| crystal | system | functional | remark | log10 of the forward rate constant in s⁻¹ (200 °C) | log10 of the forward rate constant in s⁻¹ (300 °C) | log10 of the forward rate constant in s⁻¹ (400 °C) |
|---|---|---|---|---|---|---|
| reaction CuCl* → Cu* + Cl* on Al-terminated θ-CuAl<sub>2</sub>(001) precovered with 6.2 C<sub>2</sub>H<sub>5</sub> per nm² | slab cell with a surface area of 1.46 nm² | harmonic transition-state theory on RPBE//rev-vdW-DF2 | the surface itself rearranges; the layer has a lower arrangement that the search missed | 5.1 | 6.4 | 7.4 |